Calculated properties

Calculations on amorphous indium gallium zinc oxide (In:Ga:Zn = 1:3:6 in atomic ratio) with interstitial hydrogen (sample #4, 154 atoms) with HISS + transition-state theory with r²SCAN prefactors (remark: a learned potential made the glass; the activation energy is too high, to judge by measurements) yield a trap-limited defect diffusivity at 100 °C as log10(D in cm²/s), EF at the CBM, trapping in charge state -1 of -29.8, a trap-limited defect diffusivity at 200 °C as log10(D in cm²/s), EF at the CBM, trapping in charge state -1 of -23.5, a trap-limited defect diffusivity at 300 °C as log10(D in cm²/s), EF at the CBM, trapping in charge state -1 of -19.4 and a trap-limited defect diffusivity at 400 °C as log10(D in cm²/s), EF at the CBM, trapping in charge state -1 of -16.6.
With HSE06 on r²SCAN geometries, we obtain for an O atom (bonded to 1 In, 1 Ga and 2 Zn; 3.91 Å from the defect) at interstitial H (charge -1; as a hydroxyl; nearest metals Ga at 2.2 Å, Zn at 2.3 Å, Ga at 2.7 Å, Ga at 2.7 Å and In at 3.0 Å) in amorphous InGaZnO4 (remark: such values missed their lab check; a learned potential made the glass; metals trap two of the electrons, and in HSE06 such forms are almost never as stable as charge +1) a ¹⁷O quadrupolar coupling constant C_Q of -2.48 MHz.
With LAK on r²SCAN geometries, we obtain for an O atom (neighbours Ga at 1.87 Å (which has 4 O), Ga at 1.89 Å (4 O), Ga at 2.14 Å (5 O); 2.82 Å from the defect) at an O vacancy (charge +1; the missing O was bonded to 3 Ga; nearest metals Ga at 1.7 Å, Ga at 2.0 Å, Ga at 2.3 Å, Ga at 3.1 Å and Ga at 3.6 Å) in amorphous Ga2O3 (remark: a learned potential made the glass; this form is never the stable one in HSE06) a s-channel spin population in the atom's projector augmented-wave sphere of 0.008 electrons and a l = 1 projected spin population in the atom's PAW augmentation sphere of 0.057 electrons.
With r²SCAN + Landauer transport, we obtain for H at the Σ13 (320)[001] symmetric tilt grain boundary in fcc Cu (interstitial, 1.45 solute atoms per nm²) (remark: this method missed its lab check on pure metals' clean boundaries; may not be converged) a solute-induced increase in specific grain boundary resistance of 0.019 fΩ m², a specific resistance of 0.136 fΩ m², a mean electron reflection probability of 13.7 % and an areal Landauer conductance of 1.006 ×10¹⁵ S/m².